Computed values

compound, symmetry, system, theory, theoretical band gap [eV]
ordered Hf0.5Zr0.5Se2, "C2/m, No. 12", "2D sheet, 2L", PBE+D3(BJ), 0.31